{"compound": "YAlO3", "space_group": "I4/mcm", "method": "PBEsol+D3(BJ)-ATM", "structural energy difference relative to the R-3c form [meV/atom]": 18.22}
{"compound": "monoclinic scandium orthoaluminate (ScAlO3)", "space_group": "C2/c", "method": "rigid-ion Morse (force field)", "structural energy difference relative to the R-3c form [meV/atom]": -1.71}
{"compound": "cubic LaCuO3", "system": "initialized in Pm-3m symmetry", "method": "WC", "remark": "doubtful: it includes the strain energy of another functional's geometry", "structural energy difference relative to the R-3c form [meV/atom]": 18.30}
{"compound": "ferroelectric lithium metaniobate", "space_group": "R3c", "system": "initial symmetry: Cc (No. 9)", "method": "TPSS", "remark": "doubtful: it includes the strain energy of another functional's geometry", "structural energy difference relative to the R-3c form [meV/atom]": -25.62}